Simulation summary

formula & symmetry & case & functional & remark & result \\
\hline
monoclinic WAlO₄(010) surface & #14 & t_film = 9.0 Å & HISS & - & E_vac − E_VBM 5.45 eV \\
rhombohedral Pd₂Te₃(10-11) surface & #167 & t_film = 8.6 Å & HISS & - & computed VBM–CBM gap 0.00 eV \\
Mg3RhAg2 & P-3m1 & - & HISS & - & computed VBM–CBM gap 0.00 eV \\
Cr2B & Fddd & (010) surface, 7.3 Å film & r²SCAN+rVV10 & doubtful: it includes the strain energy of another functional's geometry & E_surf 4.12 J/m^2 \\
Pb4S3Se & P21/m & (010) surface, 4.2 Å film & DFT (PBEsol) & - & conduction band minimum below the vacuum level 3.16 eV \\
CaV2O5 & P21/m & - & HSE06 hybrid DFT & doubtful & computed widest DOS gap near the Fermi level EF 3.136 eV \\
orthorhombic B₄N₃P & #38 & P-site Si, site fraction 1/8 & DFT (PBEsol) & - & substitution energy 2.49 eV \\
cubic MoGe & #198 & - & PET-OMAD-S (machine-learned potential) & - & E_form -0.21 eV/atom \\
trigonal K₂MgCoH₆ & #164 & - & DFT (PBEsol) & - & volume per atom 13.7 Å^3/atom \\
monoclinic BaLaF₅ & #15 & neutral La antisite on the Ba site, supercell of 28 atoms & HSE06 hybrid DFT & - & computed widest DOS gap near the Fermi level EF 7.121 eV; computed electronic gap between occupied and empty levels 1.857 eV; net μ_spin per cell 1 Bohr magnetons; maximum local spin moment 0.201 Bohr magnetons \\
IrSn2Pb2 & Pnc2 & - & LAK & - & power reflection coefficient at 589 nm 58.52 %; real part of the complex refractive index at 193 nm 0.815; Im(ñ) at 193 nm 2.137 \\
RuAl₈ & - & (100) thin film, around 13 Å thick, {110} surface in the parent cubic setting, substitutional Co on the outermost Al sites & HISS & - & computed VBM–CBM gap 0.00 eV \\
tetragonal Cu₃Zn & #139 & Zn-site Li, site fraction 1/9 & r2SCAN meta-GGA & - & substitution energy 0.22 eV \\
monoclinic Zr₄ZnO₂ & #11 & neutral Zr-site vacancy (3-fold site), 28-atom cell, chemical potentials of the pure elements & DFT (PBEsol) & - & E_f 1.37 eV \\
trigonal SrLaCu₂As₂ & #164 & - & HSE06 hybrid DFT & - & density of states within about 0.4 eV of the Fermi energy 0.278 states/eV per atom \\
LiNaPb2BrCl5 & P1 & - & r2SCAN meta-GGA & - & volume per atom 27.2 Å^3/atom \\
monoclinic Mn₂CoO₆ & #12 & atomically thin sheet, 1L & r²SCAN+D3(BJ) & not the ground state & energy of cleavage 0.30 J/m^2 \\
tetragonal K₂RuCl₄Br₂(100) surface & #139 & t_film = 10.4 Å & HSE06 hybrid DFT & - & computed VBM–CBM gap 1.58 eV \\
monoclinic K₂NH₅ & #8 & - & r2SCAN meta-GGA & - & arithmetic mean of the Voigt and Reuss shear moduli 4.52 GPa; VRH Young's modulus 12.09 GPa; ω_max(Γ) of the simulation cell 3295 cm^-1; ν_VRH 0.336; longitudinal sound speed in the polycrystalline material 3.769 km/s; transverse elastic wave velocity in the polycrystal 1.873 km/s \\
monoclinic Ba₂PtPd(010) surface & #11 & t_film = 9.2 Å & r2SCAN meta-GGA & - & E_surf 0.65 J/m^2 \\
rhombohedral VMoMnFeAl(11-20) surface & #160 & t_film = 4.1 Å & DFT-LDA & doubtful: it includes the strain energy of another functional's geometry & E_surf 2.96 J/m^2 \\
orthorhombic Nb₂B₃ & #63 & - & vdW-DF2 & - & density of states within about 0.4 eV of the Fermi energy 0.296 states/eV per atom \\
tetragonal BaAu₂AgGa & #119 & neutral Au-site vacancy, 25-atom cell, chemical potentials of the pure elements & r²SCAN+SOC & doubtful: it includes the strain energy of another functional's geometry & E_f 0.71 eV \\
orthorhombic Cu₂Te & #63 & neutral Cu-site vacancy (11-fold site), supercell of 36 atoms & r²SCAN+D3(BJ) & - & density of states within about 0.4 eV of the Fermi energy 0.406 states/eV per atom \\